Simulation summary

r²SCAN shifted to the HSE06 gap run on monazite-type VPrO4 finished: refractive index at 589 nm (along b) = 2.06, refractive index at 589 nm (nearly perpendicular to the ab plane) = 2.07, refractive index at 589 nm (at 3° from a) = 2.20
r²SCAN+rVV10 shifted to the HSE06 gap run on orthorhombic MnLuRbSe3 (#63) finished: refractive index at 589 nm (along a) = 2.49, refractive index at 589 nm (along b) = 2.27, refractive index at 589 nm (along c) = 2.53
r²SCAN shifted to the HSE06 gap run on KSn(SO4)F (P-1) finished: refractive index at 589 nm (at 17° from a) = 1.70, refractive index at 589 nm (at 51° from c) = 1.71, refractive index at 589 nm (at 20° from b) = 1.73
r²SCAN+rVV10 shifted to the HSE06 gap run on C16H14Cl2Cu2N2O2 (P21/c) finished: refractive index at 589 nm (along b) = 1.84, refractive index at 589 nm (at 27° from c) = 1.96, refractive index at 589 nm (at 46° from a) = 2.09
r²SCAN+rVV10 shifted to the HSE06 gap run on C6S4I4 (P-1) finished: refractive index at 589 nm (at 10° from a) = 1.97, refractive index at 589 nm (at 20° from c) = 2.50, refractive index at 589 nm (at 20° from b) = 2.58
r²SCAN+rVV10 shifted to the HSE06 gap run on tetragonal Sr8As5H (#82) finished: refractive index at 589 nm (across c) = 3.23, refractive index at 589 nm (along c) = 3.37
r²SCAN shifted to the HSE06 gap run on jalpaite CuAg3S2 finished: refractive index at 589 nm (across c) = 3.54, refractive index at 589 nm (along c) = 3.53
r²SCAN shifted to the HSE06 gap run on triclinic PdAgF6 (#2) finished: refractive index at 589 nm (at 22° from a) = 2.13, refractive index at 589 nm (at 22° from b) = 2.43, refractive index at 589 nm (at 17° from c) = 2.47